## W$_2$Ru$_5$Ir [I4/mmm], iridium-193 Mössbauer spectra
r²SCAN results
ΔE$_Q$(Ir): 0.11 mm/s

## AuSn$_2$P [R-3m], gold-197 Mössbauer spectra
r²SCAN results
ΔE$_Q$(Au): -1.26 mm/s
gold electric field gradient (V$_{zz}$): -11.9 ×10²¹ V/m²
asymmetry parameter of the electric field gradient at Au: 0.00

## Sc$_6$IrIn$_5$ [Immm], iridium-193 Mössbauer spectra
r²SCAN results
ΔE$_Q$(Ir): -1.88 mm/s
iridium electric field gradient (V$_{zz}$): -11.8 ×10²¹ V/m²
asymmetry parameter of the electric field gradient at Ir: 0.42

## TiNiRhAu [Pmmm], 197Au Mössbauer spectrum
r²SCAN results
ΔE$_Q$(Au): 1.16 mm/s
gold electric field gradient (V$_{zz}$): 10.8 ×10²¹ V/m²
asymmetry parameter of the electric field gradient at Au: 0.23

## SrAu$_6$Ge [R-3m], gold-197 Mössbauer spectra
r²SCAN results
ΔE$_Q$(Au): -1.71 mm/s
gold electric field gradient (V$_{zz}$): -16.1 ×10²¹ V/m²
asymmetry parameter of the electric field gradient at Au: 0.05

## Sr$_3$Au$_2$ [P4/mbm], gold-197 Mössbauer spectra
r²SCAN results
ΔE$_Q$(Au): -0.91 mm/s
gold electric field gradient (V$_{zz}$): -8.54 ×10²¹ V/m²
asymmetry parameter of the electric field gradient at Au: 0.24

## PtAu$_2$Zn [P4/mmm], gold-197 Mössbauer spectra
r²SCAN results
ΔE$_Q$(Au): 1.70 mm/s
gold electric field gradient (V$_{zz}$): 14.1 ×10²¹ V/m²
asymmetry parameter of the electric field gradient at Au: 0.95

## Mg$_3$Au$_2$Zn$_7$ [R-3m], gold-197 Mössbauer spectra
r²SCAN results
ΔE$_Q$(Au): -0.71 mm/s
gold electric field gradient (V$_{zz}$): -6.69 ×10²¹ V/m²
asymmetry parameter of the electric field gradient at Au: 0.00

## Mg$_5$Au$_2$In$_2$ [Cmce], gold-197 Mössbauer spectra
r²SCAN results
ΔE$_Q$(Au): -1.66 mm/s
gold electric field gradient (V$_{zz}$): -15.5 ×10²¹ V/m²
asymmetry parameter of the electric field gradient at Au: 0.22

## Y$_3$Ir$_2$PdAl$_3$ [P-62m], iridium-193 Mössbauer spectra
r²SCAN results
ΔE$_Q$(Ir): 4.98 mm/s
iridium electric field gradient (V$_{zz}$): 32.3 ×10²¹ V/m²
asymmetry parameter of the electric field gradient at Ir: 0.00

## Pd$_4$Pt$_4$Au [I4/mmm], gold-197 Mössbauer spectra
r²SCAN results
ΔE$_Q$(Au): -0.14 mm/s
gold electric field gradient (V$_{zz}$): -1.32 ×10²¹ V/m²
asymmetry parameter of the electric field gradient at Au: 0.00

## ZrRhIrIn [I-4m2], iridium-193 Mössbauer spectra
r²SCAN results
ΔE$_Q$(Ir): 0.72 mm/s
iridium electric field gradient (V$_{zz}$): 4.68 ×10²¹ V/m²
asymmetry parameter of the electric field gradient at Ir: 0.00

## Sr$_2$AgAu [P2$_1$/m], gold-197 Mössbauer spectra
r²SCAN results
ΔE$_Q$(Au): 1.40 mm/s
gold electric field gradient (V$_{zz}$): 12.7 ×10²¹ V/m²
asymmetry parameter of the electric field gradient at Au: 0.49

## HoAuSn [P6$_3$mc], gold-197 Mössbauer spectra
r²SCAN results
ΔE$_Q$(Au): 0.33 mm/s
gold electric field gradient (V$_{zz}$): 3.08 ×10²¹ V/m²
asymmetry parameter of the electric field gradient at Au: 0.00

## PtCu$_9$Au$_2$ [P4/mmm], gold-197 Mössbauer spectra
r²SCAN results
ΔE$_Q$(Au): -0.05 mm/s

## Ba$_2$CaAu$_2$ [P4/mbm], gold-197 Mössbauer spectra
r²SCAN results
ΔE$_Q$(Au): -1.02 mm/s
gold electric field gradient (V$_{zz}$): -9.34 ×10²¹ V/m²
asymmetry parameter of the electric field gradient at Au: 0.42

## Fe$_4$Ir$_2$AlSi [P-4m2], iridium-193 Mössbauer spectra
r²SCAN results
ΔE$_Q$(Ir): -0.38 mm/s
iridium electric field gradient (V$_{zz}$): -2.30 ×10²¹ V/m²
asymmetry parameter of the electric field gradient at Ir: 0.70

## Ag$_2$AuSiS$_4$ [I-42m], gold-197 Mössbauer spectra
r²SCAN results
ΔE$_Q$(Au): 1.16 mm/s
gold electric field gradient (V$_{zz}$): 10.9 ×10²¹ V/m²
asymmetry parameter of the electric field gradient at Au: 0.00

## AuMn2N [P21/m], 197Au Mössbauer effect
r²SCAN results
ΔE$_Q$(Au): 0.74 mm/s
gold electric field gradient (V$_{zz}$): 6.78 ×10²¹ V/m²
asymmetry parameter of the electric field gradient at Au: 0.44

## TaMnIrPt [Pmmm], iridium-193 Mössbauer spectra
r²SCAN results
ΔE$_Q$(Ir): -0.46 mm/s
iridium electric field gradient (V$_{zz}$): -2.87 ×10²¹ V/m²
asymmetry parameter of the electric field gradient at Ir: 0.43

## AuSiP [R3m], 197Au Mössbauer spectrum
r²SCAN results
ΔE$_Q$(Au): -6.50 mm/s
gold electric field gradient (V$_{zz}$): -61.3 ×10²¹ V/m²
asymmetry parameter of the electric field gradient at Au: 0.00

## Zr$_2$AuGa$_3$ [Fmmm], gold-197 Mössbauer spectra
r²SCAN results
ΔE$_Q$(Au): 0.88 mm/s
gold electric field gradient (V$_{zz}$): 8.33 ×10²¹ V/m²
asymmetry parameter of the electric field gradient at Au: 0.00

## La6AuZn5 [Immm], 197Au Mössbauer spectrum
r²SCAN results
ΔE$_Q$(Au): 0.51 mm/s
gold electric field gradient (V$_{zz}$): 4.46 ×10²¹ V/m²
asymmetry parameter of the electric field gradient at Au: 0.70

## BaAuZn$_2$ [Cmcm], gold-197 Mössbauer spectra
r²SCAN results
ΔE$_Q$(Au): 3.00 mm/s
gold electric field gradient (V$_{zz}$): 27.7 ×10²¹ V/m²
asymmetry parameter of the electric field gradient at Au: 0.37